First-principles data

rev-vdW-DF2 run on splitting of surface-bound SiH2I2 into adsorbed SiHI2 and one hydrogen adatom on the silicon-terminated (111) face of C54-structure TiSi2 precovered with 8.8 extra silicon atoms per square nanometer, 1.36 nm² surface supercell finished: Si-H distance in the transition state (breaking bond) = 1.72 Å, magnitude of the transition state's imaginary frequency (rigid slab) = 425 cm-1, net Bader charge on the adsorbate in the transition state = -0.36 e, zero-point correction to the forward barrier = -0.11 eV